{"formula": "CrC16S7F48", "sg": "P1", "xc": "DD-r²SCANH", "calculated E_gap [eV]": 6.46}
{"formula": "Ni6IrAl6Si2", "sg": "R3m", "case": "spin-restricted", "xc": "r2SCAN", "volume [Å^3/atom]": 12.4}